Relaxed structures from a DFT study of these cases:
- an O vacancy with added S near the interface of amorphous La2O3 on amorphous SiO2
- an O vacancy near the interface of amorphous La2O3 on amorphous SiO2

They can include metastable forms and reference structures, such as a clean host or a free molecule. Learned potentials proposed many of the starting structures, and made any amorphous part.

A periodic cell (La36O123SSi35, charge -1, net moment 1 μB), relaxed in HSE06:
195
Lattice="11 0 0 0 11 0 0 0 26.0342" pbc="T T T"
La 4.925 10.429 0.085
Si 1.253 3.91 0.175
O 5.641 8.086 0.209
O 0.915 8.209 0.304
La 1.318 0.844 0.455
O 7.388 10.814 0.548
O 9.942 0.442 0.802
La 8.62 2.993 0.785
O 2.658 3.448 0.904
La 10.217 6.543 0.898
O 0.034 3.276 1.036
O 3.022 10.44 1.031
La 2.718 6.952 1.346
O 5.883 3.306 1.634
O 8.739 5.008 2.078
O 5.382 10.569 2.432
La 7.271 9.063 2.483
O 0.707 6.041 2.601
O 9.546 8.392 2.609
O 1.256 0.824 2.81
O 8.578 2.077 2.848
O 4.209 5.897 2.792
La 6.532 5.349 2.905
La 10.089 0.065 3.28
O 2.576 8.22 3.32
La 3.153 3.864 3.355
La 3.132 10.528 3.4
La 6.336 1.581 3.606
La 10.198 3.951 3.786
O 6.45 7.548 3.998
O 3.814 1.892 4.213
La 0.287 7.604 4.259
O 7.938 10.362 4.326
O 6.579 3.898 4.501
O 1.356 3.706 4.773
La 4.072 7.324 4.922
O 10.324 1.775 4.95
O 0.497 9.936 4.957
O 9.959 5.693 5.251
O 3.836 5.042 5.386
La 1.5 1.522 5.529
O 3.409 10.132 5.815
O 6.329 1.407 5.906
La 7.534 8.501 6.017
O 1.885 7.334 6.145
La 8.604 1 6.395
La 5.403 3.617 6.481
La 1.899 5.018 6.828
O 5.452 8.022 6.862
La 1.559 9.525 7.064
La 9.073 5.47 7.41
O 1.814 2.623 7.513
O 9.106 7.823 7.502
O 8.888 2.979 7.617
O 7.566 10.234 7.561
La 5.098 10.656 7.566
O 10.603 0.178 7.687
O 6.724 5.029 7.923
O 3.801 4.768 8.216
O 0.073 4.929 8.345
O 5.344 2.038 8.472
O 2.979 10.761 8.548
La 10.817 2.327 8.906
La 5.133 6.664 8.86
La 9.33 9.573 9.131
La 3.332 2.681 9.377
La 7.312 3.08 9.375
O 5.198 9.173 9.726
O 8.948 1.475 10.048
O 8.838 4.715 10.357
La 0.184 5.666 10.524
S 2.696 7.114 10.483
O 1.097 3.406 10.637
O 10.013 7.742 10.592
La 3.022 10.042 10.713
O 2.854 1.228 11.139
O 6.035 6.531 11.127
O 8.422 9.93 11.372
O 6.599 2.546 11.638
O 4.153 3.803 11.567
La 6.39 8.856 11.623
La 8.613 1.177 12.203
La 7.969 5.402 12.28
O 4.942 10.533 12.428
Si 5.377 3.194 12.46
La 1.945 2.609 12.591
La 10.174 8.688 12.611
La 4.179 6.027 12.697
O 10.456 6.123 12.921
O 1.519 9.631 12.957
O 10.999 1.465 13.102
O 8.847 3.398 13.345
O 5.892 4.487 13.288
O 1.839 5 13.29
O 4.643 2.076 13.421
O 8.078 7.693 13.402
Si 4.723 0.468 13.697
O 5.578 7.643 13.86
Si 0.498 5.537 14.008
O 9.456 10.653 14.004
O 3.273 0.174 14.37
Si 2.013 10.13 14.387
Si 10.56 0.717 14.475
Si 6.996 7.734 14.613
O 6.009 0.313 14.702
Si 9.44 3.427 14.826
O 10.768 4.383 14.905
O 0.903 6.776 15.026
O 0.84 10.969 15.182
O 2.531 8.836 15.25
O 9.884 1.946 15.365
O 3.495 6.302 15.444
O 7.162 9.08 15.517
O 7.346 6.512 15.645
Si 2.222 7.346 15.741
O 8.25 4.036 15.786
Si 6.601 10.51 15.97
O 5.605 4.707 16.269
Si 7.201 5.1 16.394
Si 4.198 5.391 16.637
O 7.749 0.365 16.738
O 3.074 4.289 17.03
O 5.368 10.317 17.004
O 2.082 7.398 17.354
O 0.916 2.871 17.79
O 4.44 6.413 17.873
O 7.566 5.182 17.992
Si 8.226 1.157 18.053
O 9.832 1.335 18.167
O 7.514 2.603 18.202
Si 2.33 3.507 18.228
Si 3.301 7.438 18.42
Si 5.134 9.902 18.531
O 3.886 8.906 18.616
O 3.345 2.336 18.677
Si 10.691 2.549 18.805
Si 8.083 3.951 18.908
O 9.703 3.829 18.963
O 6.485 9.176 19.104
O 4.771 0.218 19.402
O 7.792 0.382 19.393
O 1.916 4.494 19.452
O 2.777 6.926 19.83
Si 3.696 1.311 19.871
Si 7.577 9.938 20.03
O 9.03 9.242 20.218
O 0.291 2.176 20.27
O 2.36 0.555 20.37
O 7.537 4.067 20.427
Si 2.457 5.534 20.556
O 4.312 2.208 21.07
O 3.818 4.872 21.109
Si 1.027 1.038 21.164
O 0.295 8.226 21.189
Si 10.215 9.415 21.331
O 10.985 10.822 21.257
O 6.842 10.14 21.441
O 1.435 5.944 21.752
Si 4.319 3.581 21.916
Si 7.376 3.841 22.011
Si 1.3 7.504 22.239
O 2.82 8.113 22.208
O 5.806 3.875 22.423
O 7.946 2.4 22.514
O 1.536 1.615 22.587
O 9.473 9.354 22.748
O 8.079 5.037 22.813
Si 6.262 10.113 22.908
O 4.704 9.723 23.047
O 3.376 3.426 23.223
Si 3.839 8.392 23.412
O 6.324 0.572 23.591
O 4.906 7.235 23.735
O 0.785 7.787 23.735
Si 2.368 2.268 23.826
O 7.113 9.069 23.794
Si 7.499 1.669 23.902
Si 8.687 8.705 23.968
O 8.895 7.131 24.084
Si 8.229 5.661 24.3
O 8.758 0.869 24.554
O 0.948 10.349 24.716
O 3.321 1.423 24.813
O 1.262 2.997 24.784
O 3.012 8.665 24.785
Si 1.317 8.836 24.926
O 6.917 2.694 24.97
O 6.77 5.91 25.003
Si 5.437 6.831 25.245
O 9.148 4.875 25.307
O 9.174 9.326 25.371
La 4.792 3.528 25.756
O 4.371 5.799 25.858
Si 8.821 10.85 25.866
O 1.202 5.475 25.97

A periodic cell (La36O123SSi35, charge -2), relaxed in HSE06:
195
Lattice="11 0 0 0 11 0 0 0 26.0342" pbc="T T T"
La 4.883 10.403 0.139
Si 1.236 3.898 0.183
O 5.635 8.062 0.219
O 0.935 8.177 0.324
La 1.282 0.854 0.481
O 7.359 10.8 0.555
O 9.923 0.41 0.806
La 8.573 2.986 0.791
O 2.628 3.439 0.937
La 10.206 6.515 0.92
O 0.007 3.259 1.018
O 2.982 10.486 1.075
La 2.721 6.861 1.37
O 5.982 3.248 1.62
O 8.698 4.989 2.072
O 5.353 10.5 2.44
La 7.245 8.995 2.464
O 0.694 5.964 2.619
O 9.529 8.357 2.564
O 1.195 0.848 2.83
O 8.576 2.027 2.814
O 4.166 5.764 2.811
La 6.512 5.264 2.982
La 10.046 0.043 3.281
O 2.592 8.188 3.272
La 2.992 3.788 3.472
La 3.054 10.536 3.461
La 6.318 1.497 3.6
La 10.114 3.928 3.825
O 6.438 7.489 3.974
O 3.885 1.853 4.138
La 0.274 7.569 4.244
O 7.922 10.3 4.303
O 6.709 3.808 4.566
O 1.228 3.655 4.927
La 4.061 7.298 4.907
O 10.175 1.746 4.967
O 0.548 9.916 4.966
O 9.764 5.751 5.158
O 3.838 4.961 5.432
La 1.224 1.443 5.776
O 3.494 9.843 5.798
O 6.247 1.286 5.895
O 1.854 7.227 5.991
La 7.591 8.439 5.988
La 8.517 1.013 6.454
La 5.406 3.537 6.481
O 5.534 7.933 6.84
La 1.966 5.022 7.012
La 1.659 9.344 7.078
La 9.045 5.443 7.358
O 9.184 7.812 7.501
O 10.632 0.353 7.6
O 1.753 2.628 7.635
O 8.821 2.983 7.646
O 7.605 10.162 7.553
La 5.129 10.564 7.566
O 6.731 5.038 7.876
O 3.909 4.59 8.259
O 10.994 4.851 8.342
O 5.415 1.953 8.481
O 2.982 10.847 8.466
La 5.138 6.623 8.794
La 10.735 2.367 9.016
La 9.376 9.545 9.119
S 2.325 7.279 9.34
La 3.349 2.493 9.364
La 7.248 3.151 9.402
O 5.154 9.195 9.653
O 8.808 1.536 10.129
O 8.842 4.806 10.357
La 0.14 5.708 10.481
O 1.16 3.434 10.614
O 10.128 7.821 10.568
La 2.863 9.922 10.618
O 5.943 6.524 11.083
O 2.89 1.119 11.201
O 8.432 9.894 11.326
O 4.05 3.893 11.589
La 6.284 8.873 11.57
O 6.571 2.872 11.687
La 8.322 1.101 12.237
La 7.892 5.379 12.284
O 5.832 0.036 12.485
La 1.952 2.651 12.541
Si 5.287 3.386 12.509
La 10.088 8.714 12.616
La 4.103 6.215 12.662
O 1.498 9.53 12.818
O 10.924 1.572 12.923
O 10.37 6.189 12.911
O 1.784 5.168 13.136
O 8.767 3.399 13.361
O 5.747 4.682 13.363
O 8.012 7.684 13.381
O 4.628 2.224 13.484
Si 4.965 0.633 13.676
Si 0.462 5.616 13.945
O 5.526 7.673 13.913
O 9.545 10.689 13.991
O 3.522 10.942 13.966
Si 2.124 10.12 14.162
Si 10.64 0.812 14.314
Si 6.961 7.778 14.609
Si 9.458 3.456 14.791
O 10.8 4.405 14.815
O 1.064 0.168 14.883
O 5.945 0.572 14.984
O 0.885 6.809 15.018
O 2.509 8.876 15.164
O 9.976 1.986 15.304
O 3.468 6.328 15.442
O 7.138 9.19 15.415
O 7.351 6.608 15.705
Si 2.212 7.401 15.707
O 8.31 4.119 15.79
Si 6.588 10.555 16.04
O 5.634 4.768 16.291
Si 7.235 5.164 16.402
Si 4.21 5.433 16.623
O 7.787 0.311 16.832
O 3.103 4.315 17.038
O 5.383 10.227 17.073
O 2.091 7.516 17.322
O 0.953 2.867 17.787
O 4.422 6.464 17.862
O 7.598 5.203 18.007
Si 8.266 1.161 18.099
O 9.873 1.34 18.181
O 7.559 2.613 18.195
Si 2.369 3.504 18.221
Si 3.279 7.473 18.422
O 3.387 2.327 18.649
Si 5.154 9.885 18.611
O 3.895 8.909 18.741
Si 10.729 2.56 18.808
Si 8.121 3.963 18.904
O 9.743 3.844 18.954
O 6.516 9.187 19.184
O 4.81 0.234 19.441
O 7.836 0.421 19.46
O 1.943 4.453 19.471
O 2.698 6.91 19.791
Si 3.721 1.33 19.873
Si 7.611 9.972 20.084
O 9.056 9.259 20.248
O 0.314 2.188 20.279
O 2.382 0.573 20.361
O 7.579 4.053 20.425
Si 2.44 5.531 20.559
O 4.31 2.253 21.062
O 3.815 4.916 21.133
Si 1.055 1.05 21.17
O 0.301 8.228 21.217
O 0.02 10.828 21.268
Si 10.238 9.43 21.364
O 6.884 10.196 21.49
O 1.411 5.93 21.751
Si 4.324 3.616 21.926
Si 7.391 3.826 22.008
O 2.825 8.073 22.213
Si 1.298 7.486 22.26
O 5.82 3.911 22.396
O 7.914 2.367 22.508
O 1.568 1.619 22.591
O 8.116 5.007 22.809
O 9.488 9.385 22.776
Si 6.257 10.107 22.934
O 4.704 9.696 23.009
O 3.396 3.433 23.236
Si 3.841 8.377 23.416
O 6.29 0.556 23.64
O 4.9 7.219 23.744
Si 2.387 2.272 23.841
O 0.798 7.772 23.757
O 7.111 9.042 23.79
Si 7.47 1.659 23.913
O 8.919 7.125 24.035
Si 8.69 8.698 23.97
Si 8.252 5.659 24.287
O 8.728 0.859 24.567
O 0.939 10.33 24.74
O 3.33 1.423 24.828
O 1.272 2.996 24.784
O 3.022 8.678 24.787
O 6.893 2.714 24.948
O 6.798 5.93 24.979
Si 1.323 8.823 24.955
Si 5.449 6.811 25.248
O 9.164 4.881 25.303
O 9.148 9.308 25.384
La 4.775 3.488 25.832
O 4.399 5.763 25.857
Si 8.792 10.834 25.878
O 1.191 5.46 25.963

A periodic cell (La36O123SSi35, charge +5, net moment 1 μB), relaxed in HSE06:
195
Lattice="11 0 0 0 11 0 0 0 26.0342" pbc="T T T"
Si 1.435 3.772 0.045
O 4.508 5.849 0.15
O 5.797 8.109 0.172
O 0.87 8.156 0.19
La 1.368 0.612 0.394
La 10.371 6.313 0.511
O 7.424 10.901 0.543
La 8.817 2.884 0.729
O 2.887 3.355 0.694
O 9.961 0.462 0.787
O 3.041 10.091 0.977
O 0.265 3.238 1.066
La 2.729 7.186 1.108
O 5.842 3.407 1.778
O 9.059 4.978 2.018
La 7.319 8.924 2.176
O 5.414 10.483 2.25
O 0.903 6.035 2.336
O 9.569 8.609 2.713
O 1.306 0.369 2.838
La 3.578 3.795 2.939
O 8.65 2.204 2.952
La 6.361 1.351 3.237
O 2.998 7.995 3.239
La 10.079 0.046 3.272
La 7.118 5.146 3.291
La 3.303 10.376 3.272
La 10.727 4.024 3.521
O 3.891 1.789 3.808
O 6.769 7.43 3.895
La 0.429 7.609 3.963
O 7.801 10.568 3.965
O 4.977 5.065 4.286
O 1.931 3.939 4.611
O 10.716 1.886 4.934
O 10.59 5.723 5.143
La 4.419 7.289 5.066
O 7.747 4.152 5.282
O 10.58 9.492 5.37
La 1.96 1.757 5.452
La 8.136 8.896 5.612
O 6.23 1.589 5.659
La 8.594 1.808 5.903
O 1.982 7.508 5.861
O 2.911 10.661 6
La 5.586 3.897 6.374
O 5.749 8.726 6.449
La 1.781 5.332 6.642
La 1.276 9.422 6.946
La 9.119 5.407 7.043
O 4.245 5.829 6.957
O 7.951 10.812 7.17
La 5.649 10.98 7.274
O 2.005 2.908 7.568
O 8.338 7.604 7.561
O 9.211 3.029 7.78
O 6.888 4.967 7.956
O 0.132 5.634 8.194
La 6.125 7.202 8.278
O 5.381 2.281 8.384
O 0.202 10.788 8.796
O 2.475 8.501 9.04
La 10.966 2.169 9.127
La 8.894 9.908 9.33
La 3.408 2.913 9.395
O 6.449 9.31 9.414
La 7.477 3.229 9.452
S 3.442 7.614 9.829
O 8.908 1.374 10.2
O 2.667 6.407 10.287
La 0.022 5.907 10.437
O 8.813 4.987 10.482
O 2.268 1.308 10.556
O 0.948 3.72 10.571
La 1.494 10.081 10.722
O 10.649 8.549 10.758
O 3.621 8.42 11.142
O 3.932 3.921 11.542
O 8.297 9.928 11.612
O 6.525 2.984 11.683
La 6.152 9.082 11.687
La 8.24 1.149 12.418
O 5.728 0.193 12.491
La 1.798 2.796 12.476
Si 5.198 3.464 12.47
La 7.915 5.288 12.529
La 3.814 6.248 12.825
O 10.277 6.265 12.925
O 0.035 1.483 12.988
La 9.881 8.75 12.971
O 1.254 9.612 13.012
O 1.657 5.162 13.186
O 5.589 4.815 13.267
O 7.757 7.629 13.302
O 4.493 2.316 13.422
O 8.864 3.336 13.357
Si 4.83 0.734 13.711
O 3.356 0.041 13.828
O 5.301 7.754 13.789
Si 0.361 5.705 14
O 9.486 10.801 14.099
Si 2.037 10.184 14.303
Si 10.648 0.859 14.451
Si 6.722 7.791 14.569
Si 9.42 3.51 14.863
O 10.686 4.54 14.893
O 5.757 0.626 15.025
O 0.829 6.957 14.96
O 1.008 0.185 15.093
O 2.549 8.908 15.174
O 6.973 9.262 15.209
O 9.992 2.074 15.359
O 3.358 6.317 15.424
O 8.145 4.201 15.628
O 7.103 6.634 15.652
Si 2.162 7.452 15.754
Si 6.44 10.553 16.036
O 5.504 4.724 16.229
Si 7.075 5.176 16.389
Si 4.082 5.374 16.625
O 7.663 0.275 16.796
O 2.972 4.26 16.98
O 5.268 10.086 17.028
O 2.028 7.528 17.348
O 0.886 2.772 17.763
O 4.328 6.403 17.841
O 7.522 5.162 17.951
Si 8.179 1.113 18.079
O 9.786 1.281 18.119
O 7.481 2.574 18.136
Si 2.305 3.402 18.188
Si 3.215 7.413 18.465
O 3.376 2.263 18.582
Si 5.107 9.798 18.602
Si 10.654 2.48 18.781
O 3.858 8.824 18.811
O 9.67 3.777 18.911
Si 8.053 3.914 18.859
O 6.501 9.12 19.114
O 4.794 0.171 19.392
O 7.778 0.367 19.441
O 1.916 4.324 19.465
Si 3.686 1.255 19.806
O 2.643 6.787 19.804
Si 7.588 9.896 20.027
O 9.033 9.197 20.223
O 2.333 0.502 20.266
O 0.229 2.092 20.254
O 7.492 4.011 20.38
Si 2.391 5.394 20.554
O 4.269 2.152 21.035
Si 1.02 0.958 21.101
O 0.325 8.162 21.129
O 3.743 4.8 21.21
Si 10.23 9.334 21.313
O 10.991 10.742 21.297
O 6.845 10.078 21.445
O 1.355 5.812 21.739
Si 4.304 3.485 21.922
Si 7.352 3.79 21.955
Si 1.291 7.382 22.155
O 2.843 7.939 22.194
O 5.796 3.799 22.443
O 1.607 1.505 22.522
O 7.933 2.367 22.509
O 8.037 5.019 22.756
O 9.516 9.177 22.759
Si 6.288 10.009 22.898
O 4.739 9.573 23.116
O 3.485 3.234 23.325
Si 3.849 8.232 23.391
O 6.361 0.464 23.631
O 0.754 7.678 23.664
Si 2.432 2.045 23.79
O 4.869 7.066 23.845
O 7.13 8.949 23.785
Si 7.537 1.592 23.872
Si 8.701 8.614 23.985
Si 8.204 5.544 24.256
O 8.881 7.034 24.271
O 8.83 0.823 24.504
O 0.916 10.276 24.637
O 2.972 8.547 24.742
O 3.328 1.124 24.786
O 1.309 2.74 24.78
Si 1.282 8.759 24.778
O 6.999 2.578 25.025
O 6.747 5.73 25.026
O 9.148 4.685 25.205
Si 5.52 6.79 25.325
O 9.146 9.289 25.4
La 4.998 3.624 25.568
O 1.357 5.328 25.756
Si 8.849 10.841 25.826
La 4.904 10.416 25.887

A periodic cell (La36O123SSi35, charge +3, net moment 1 μB), relaxed in HSE06:
195
Lattice="11 0 0 0 11 0 0 0 26.0342" pbc="T T T"
Si 1.331 3.785 0.089
O 4.488 5.782 0.067
O 5.809 8.039 0.136
O 0.903 8.091 0.228
La 1.299 0.625 0.378
O 7.361 10.826 0.541
La 10.173 6.416 0.713
O 9.903 0.368 0.83
La 8.768 2.835 0.771
O 2.807 3.479 0.756
O 3.014 10.217 0.916
O 0.212 3.103 1.071
La 2.62 6.865 1.124
O 5.786 3.268 1.784
O 8.982 4.794 2.079
La 7.263 8.768 2.2
O 5.363 10.305 2.272
O 0.821 5.837 2.397
O 9.498 8.007 2.425
O 1.223 0.322 2.763
O 8.657 2.039 2.998
La 3.544 3.618 3.026
O 2.883 7.825 3.223
La 3.2 10.237 3.229
La 10.056 0.027 3.336
La 6.343 1.187 3.269
La 7.066 5.102 3.366
La 10.676 3.871 3.573
O 3.827 1.602 3.858
O 7.824 10.333 3.883
La 0.418 7.429 4.007
O 6.674 7.365 3.984
O 4.921 4.956 4.305
O 1.889 3.758 4.664
O 10.685 1.7 5.005
O 10.591 5.564 5.157
La 4.351 7.189 5.189
O 7.749 4.138 5.293
O 10.454 9.265 5.315
La 1.939 1.599 5.548
O 6.286 1.562 5.535
La 7.976 8.803 5.749
O 2.602 10.377 5.691
La 8.527 1.686 6.029
O 1.951 7.341 5.962
La 5.585 3.772 6.409
O 5.663 8.535 6.647
La 1.821 5.129 6.721
La 1.132 9.284 6.912
La 9.109 5.34 7.03
O 4.185 5.666 6.974
O 7.993 10.689 7.218
O 8.339 7.485 7.641
O 2.123 2.748 7.661
La 5.556 10.684 7.707
O 9.228 3.014 7.79
O 6.878 4.877 7.948
O 0.154 5.544 8.203
O 5.674 2.17 8.334
La 6.17 7.005 8.591
O 0.241 10.78 8.682
O 3.653 10.944 9.089
La 0.016 2.228 9.177
La 3.613 2.197 9.421
S 3.16 7.695 9.364
O 6.538 9.304 9.415
La 8.987 9.944 9.354
La 7.513 3.197 9.468
O 8.94 1.364 10.211
O 8.633 5.22 10.389
La 10.803 6.024 10.397
La 1.709 10.167 10.499
O 10.679 8.565 10.641
O 1.832 1.427 10.742
O 0.506 3.849 10.727
O 3.23 8.129 10.881
O 5.886 6.743 11.097
O 3.851 3.84 11.407
O 6.401 2.889 11.579
O 8.34 9.954 11.621
La 6.213 9.038 11.682
La 8.236 1.197 12.43
Si 5.091 3.401 12.373
La 7.688 5.495 12.417
O 5.703 0.171 12.493
La 1.589 3.001 12.464
La 4.008 6.319 12.625
O 10.196 6.386 12.877
La 9.967 8.851 12.898
O 1.304 9.753 12.884
O 10.836 1.615 13.006
O 1.672 5.466 12.956
O 5.514 4.712 13.221
O 8.642 3.453 13.331
O 4.397 2.287 13.364
O 7.803 7.762 13.382
Si 4.831 0.748 13.705
Si 0.357 5.803 13.844
O 5.333 7.772 13.879
O 3.418 10.994 13.936
O 9.456 10.82 14.147
Si 2.013 10.238 14.245
Si 10.579 0.932 14.453
O 10.797 4.448 14.559
Si 6.759 7.897 14.633
Si 9.393 3.594 14.745
O 0.985 0.269 15.019
O 5.822 0.759 14.992
O 0.76 6.921 14.979
O 2.421 8.912 15.109
O 9.891 2.157 15.345
O 6.952 9.365 15.281
O 3.341 6.326 15.371
O 8.3 4.399 15.67
O 7.154 6.773 15.748
Si 2.127 7.44 15.692
Si 6.455 10.695 16.038
O 5.58 4.811 16.184
Si 7.144 5.287 16.406
Si 4.127 5.421 16.55
O 7.702 0.366 16.805
O 3.062 4.267 16.952
O 5.262 10.311 17.046
O 2.034 7.54 17.297
O 0.916 2.846 17.761
O 4.357 6.454 17.773
O 7.532 5.227 17.99
Si 8.216 1.184 18.09
O 9.823 1.346 18.148
O 7.517 2.642 18.142
Si 2.361 3.443 18.158
Si 3.24 7.461 18.389
O 3.381 2.261 18.567
Si 5.113 9.886 18.584
O 3.877 8.883 18.709
Si 10.689 2.556 18.788
O 9.703 3.851 18.921
Si 8.082 3.976 18.873
O 6.514 9.198 19.069
O 2 4.381 19.431
O 4.785 0.196 19.472
O 7.798 0.431 19.45
Si 3.672 1.293 19.826
O 2.7 6.858 19.756
Si 7.591 9.953 20.016
O 9.037 9.252 20.222
O 2.319 0.539 20.286
O 0.259 2.166 20.266
O 7.532 4.022 20.401
Si 2.448 5.471 20.514
O 4.228 2.227 21.034
Si 1.014 1.013 21.125
O 0.339 8.224 21.132
O 3.797 4.893 21.192
Si 10.231 9.382 21.323
O 10.966 10.809 21.31
O 6.829 10.094 21.428
O 1.373 5.863 21.672
Si 4.305 3.562 21.919
Si 7.372 3.766 21.971
Si 1.294 7.416 22.152
O 2.846 7.967 22.182
O 5.81 3.808 22.428
O 1.602 1.548 22.546
O 7.923 2.323 22.508
O 8.098 4.956 22.783
O 9.519 9.182 22.76
Si 6.282 9.995 22.89
O 4.734 9.566 23.109
O 3.444 3.343 23.295
Si 3.852 8.22 23.39
O 6.356 0.439 23.633
O 0.773 7.66 23.667
O 7.131 8.915 23.738
Si 2.43 2.136 23.801
O 4.877 7.043 23.792
Si 7.528 1.564 23.886
Si 8.697 8.581 23.971
O 8.882 7.004 24.241
Si 8.221 5.507 24.283
O 8.807 0.786 24.536
O 0.927 10.217 24.65
O 3.367 1.262 24.794
O 1.29 2.795 24.783
O 2.996 8.499 24.758
Si 1.306 8.705 24.824
O 6.985 2.563 25.017
O 6.74 5.692 24.988
O 9.119 4.679 25.29
Si 5.508 6.737 25.277
O 9.12 9.247 25.39
La 4.949 3.522 25.632
O 1.178 5.332 25.809
La 4.894 10.347 25.917
Si 8.796 10.783 25.852

A periodic cell (La36O124Si35), relaxed in r2SCAN:
195
Lattice="11 0 0 0 11 0 0 0 26.0342" pbc="T T T"
Si 1.331 3.846 0.072
O 5.684 8.102 0.136
O 4.432 5.796 0.164
O 0.795 8.23 0.161
La 1.287 0.697 0.343
O 7.362 10.829 0.431
O 2.775 3.366 0.716
O 9.905 0.39 0.777
La 8.613 2.889 0.78
La 10.154 6.5 0.76
O 2.983 10.14 0.892
O 0.155 3.214 1.024
La 2.595 7.172 1.158
O 5.832 3.09 1.549
O 8.927 4.828 2.018
La 7.22 8.862 2.21
O 5.361 10.526 2.25
O 9.311 8.07 2.283
O 0.835 6.141 2.382
O 1.27 0.525 2.654
La 3.742 3.876 2.914
O 8.743 2.09 2.99
La 3.214 10.413 3.25
O 2.958 7.965 3.325
La 10.159 0.028 3.372
La 6.404 1.309 3.403
La 10.705 3.835 3.476
La 7.535 5.322 3.784
O 3.956 1.887 3.865
O 7.901 10.413 3.896
O 6.744 7.501 4.068
O 1.871 3.956 4.275
O 5.189 4.983 4.367
La 0.594 7.3 4.375
O 9.846 5.748 4.854
O 10.801 1.841 5
La 4.503 7.218 5.198
O 10.647 9.306 5.161
La 2.117 2.014 5.513
O 7.764 3.823 5.489
O 2.648 10.729 5.516
O 6.272 1.365 5.721
La 8.186 8.776 5.736
La 8.655 1.643 6.11
O 2.131 7.406 6.262
La 5.551 3.679 6.533
O 5.791 8.609 6.546
O 4.605 5.908 7.114
La 1.56 9.601 7.054
La 9.211 5.242 7.184
O 8.146 10.606 7.218
O 2.938 3.134 7.451
La 5.675 10.701 7.575
O 8.445 7.501 7.701
O 9.38 2.861 7.915
La 2.393 5.577 7.916
O 6.973 4.789 8.006
O 0.152 5.594 8.24
O 5.702 2.049 8.486
O 3.325 10.693 8.531
La 6.244 7.015 8.561
O 0.184 10.617 8.677
La 3.559 1.946 9.381
O 6.558 9.325 9.376
La 9.007 9.655 9.38
La 10.929 1.867 9.466
La 7.552 3.139 9.549
O 2.381 6.486 10.007
O 8.928 1.291 10.346
O 8.758 5.028 10.429
O 0.915 3.6 10.567
La 0.071 5.884 10.571
La 1.931 9.669 10.654
O 10.722 8.408 10.764
O 1.992 1.036 10.877
O 5.985 6.677 10.909
O 3.921 3.61 11.221
O 3.754 8.655 11.461
O 6.502 2.919 11.702
La 6.053 9.01 11.686
O 8.361 9.902 11.67
La 3.797 6.418 12.011
Si 5.102 3.432 12.332
O 5.68 0.252 12.445
La 7.649 5.456 12.363
La 8.164 1.113 12.522
La 1.801 2.789 12.473
O 10.14 6.292 12.929
O 10.862 1.649 13.044
O 1.552 5.263 12.953
La 9.92 8.778 12.966
O 1.236 9.715 12.99
O 5.368 4.827 13.066
O 4.409 2.353 13.401
O 8.668 3.441 13.38
O 7.783 7.685 13.415
Si 4.811 0.788 13.672
O 5.274 7.751 13.828
O 3.382 0.077 13.95
Si 0.314 5.727 13.884
O 9.472 10.818 14.217
Si 2.01 10.256 14.283
Si 10.588 0.949 14.48
Si 6.666 7.835 14.593
Si 9.364 3.588 14.811
O 10.72 4.516 14.798
O 5.838 0.743 14.948
O 0.789 6.967 14.877
O 1.003 0.314 15.07
O 2.457 8.973 15.194
O 6.915 9.308 15.284
O 9.88 2.146 15.403
O 3.316 6.327 15.356
Si 2.14 7.456 15.635
O 8.205 4.314 15.739
O 7.052 6.737 15.766
Si 6.411 10.649 15.995
O 5.501 4.729 16.173
Si 7.051 5.249 16.393
Si 4.063 5.397 16.493
O 7.631 0.319 16.827
O 2.974 4.252 16.906
O 5.176 10.315 16.986
O 1.981 7.508 17.257
O 0.84 2.831 17.737
O 4.299 6.391 17.767
O 7.418 5.222 17.997
Si 8.132 1.163 18.094
Si 2.289 3.434 18.114
O 9.742 1.324 18.157
O 7.427 2.619 18.152
Si 3.186 7.425 18.338
O 3.311 2.244 18.52
Si 5.052 9.87 18.518
O 3.835 8.847 18.671
Si 10.609 2.553 18.758
O 9.621 3.847 18.884
Si 7.994 3.973 18.851
O 6.472 9.195 18.979
O 4.719 0.17 19.43
O 1.939 4.363 19.406
O 7.72 0.429 19.476
O 2.622 6.858 19.719
Si 3.611 1.279 19.78
Si 7.536 9.917 19.968
O 9.001 9.233 20.129
O 2.252 0.536 20.25
O 0.188 2.179 20.239
O 7.464 4.049 20.385
Si 2.401 5.466 20.475
O 4.18 2.221 20.977
Si 0.945 1.019 21.089
O 3.78 4.901 21.112
O 0.307 8.221 21.066
O 10.899 10.805 21.249
Si 10.18 9.367 21.253
O 6.771 9.955 21.383
O 1.336 5.857 21.649
Si 4.252 3.562 21.862
Si 7.319 3.77 21.955
Si 1.256 7.423 22.113
O 2.817 7.949 22.153
O 7.914 2.321 22.418
O 5.75 3.778 22.404
O 1.52 1.571 22.501
O 9.433 9.164 22.667
O 8.004 4.969 22.784
Si 6.244 9.962 22.863
O 4.695 9.545 23.083
O 3.345 3.382 23.203
Si 3.797 8.215 23.392
O 6.344 0.441 23.521
O 0.697 7.712 23.604
Si 7.527 1.555 23.803
Si 2.352 2.177 23.752
O 4.786 7.018 23.833
O 7.09 8.913 23.75
Si 8.668 8.582 23.932
O 8.845 7.007 24.184
Si 8.165 5.523 24.29
O 8.808 0.778 24.441
O 0.894 10.309 24.522
O 3.321 1.289 24.703
O 1.237 2.869 24.731
O 2.905 8.536 24.713
Si 1.222 8.79 24.75
O 6.958 2.577 24.89
O 6.69 5.74 25.012
O 9.088 4.689 25.259
Si 5.427 6.749 25.338
O 9.16 9.268 25.308
La 4.912 3.518 25.56
O 1.276 5.408 25.832
Si 8.818 10.8 25.788
La 4.892 10.459 25.934
